Compound; Space group; System; Theory; Result
calcium lead tin telluride (Ca2PbSnTe4); #166; -; r2SCAN+rVV10; "density 5.79 g/cm³; energy above competing phases 39 meV/atom; cohesive energy 3.74 eV/atom"
ZrGeTe; #129; -; PBEsol; "phonon-limited resistivity at 300 K along the best direction 24.95 μΩ cm; ratio of the highest to the lowest resistivity by direction 4.52; phonon-limited resistivity at 77 K by Ziman's formula 4.95 μΩ cm; rise of the phonon-limited resistivity with temperature at 300 K 0.364 % per K; Drude lifetime of the electrons at 300 K 18.9 fs; plasma energy in PBEsol 2.77 eV"
ordered Cd0.25Zn0.75S; #121; temperature: 300; r²SCAN; "lattice thermal conductivity along c at 300 K by the Boltzmann equation in r2SCAN 13.25 W/(m K); rise in the lattice thermal conductivity in r2SCAN at 300 K with one isotope of each element 5.1 %"
ordered LiIn0.5Al0.5Te2; #82; (1 0 1) face; r²SCAN; surface energy 0.4 J/m2